Simulation summary

| crystal | space group | functional | result |
|---|---|---|---|
| intermetallic Pt2Cu9Au | P4/mmm | r2SCAN | nearest neighbours (Cu–Cu) 2.60 Å; nearest neighbours (Pt–Cu) 2.60 Å; nearest neighbours (Cu–Au) 2.62 Å |
| CdMoPoO6 | P-42_1m | r2SCAN+rVV10 | nearest neighbours (Mo–O) 1.73 Å; nearest neighbours (Po–O) 2.01 Å; nearest neighbours (Cd–O) 2.23 Å |
| RbKRuO4 | P21/m | r2SCAN | nearest neighbours (Ru–O) 1.77 Å; nearest neighbours (K–O) 2.66 Å; nearest neighbours (Rb–O) 2.90 Å |
| intermetallic ScNi2Sn3 | I4/mmm | r2SCAN | nearest neighbours (Ni–Sn) 2.42 Å; nearest neighbours (Sc–Ni) 3.05 Å |
| lanthanum molybdenum oxide La2MoO6 | C2/c | r2SCAN | nearest neighbours (Mo–O) 1.79 Å; nearest neighbours (La–O) 2.31 Å |
| PaRuZn2 | P21/m | r2SCAN | nearest neighbours (Pa–Ru) 2.36 Å; nearest neighbours (Zn–Zn) 2.58 Å |
| intermetallic Ni3IrGa2 | P2/m | r2SCAN | nearest neighbours (Ni–Ga) 2.45 Å; nearest neighbours (Ir–Ga) 2.54 Å |
| AgHI | C2/m | r2SCAN+rVV10 | nearest neighbours (H–H) 0.74 Å; nearest neighbours (Ag–I) 2.86 Å |
| filled beta-Mn-type Mo3Ni2N | - | r2SCAN | nearest neighbours (Mo–N) 2.08 Å; nearest neighbours (Ni–Ni) 2.46 Å |
| Sn4GeS5 | I4 | r2SCAN | nearest neighbours (Ge–S) 2.46 Å; nearest neighbours (Sn–S) 2.70 Å |
| intermetallic NbV4Sn | F-43m | r2SCAN | nearest neighbours (V–V) 2.48 Å; nearest neighbours (Nb–V) 2.96 Å; nearest neighbours (V–Sn) 2.97 Å |
| Cu2SeCl2 | C2/c | r2SCAN | nearest neighbours (Cu–Cl) 2.31 Å; nearest neighbours (Cu–Se) 2.41 Å |
| Ba2CrHO3 | Immm | r2SCAN | nearest neighbours (Cr–H) 1.90 Å; nearest neighbours (Cr–O) 1.99 Å; nearest neighbours (Ba–O) 2.74 Å |
| TlPbPS4 | Pnma | r2SCAN+rVV10 | nearest neighbours (P–S) 2.04 Å; nearest neighbours (Pb–S) 2.87 Å; nearest neighbours (Tl–S) 3.20 Å |
| yttrium magnesium nitride Y3Mg3N | Fd-3m | r2SCAN | nearest neighbours (Y–N) 2.52 Å; nearest neighbours (Mg–Mg) 2.92 Å |
| intermetallic Sc4Ru2ZnGa | R-3m | r2SCAN | nearest neighbours (Sc–Zn) 2.80 Å; nearest neighbours (Sc–Ru) 2.81 Å; nearest neighbours (Sc–Ga) 2.83 Å |